Simulation summary

formula & space group & functional & volume per atom [Å^3/atom] \\
\hline
PtPdSi2 & Pmc21 & DFT-PBEsol & 15 \\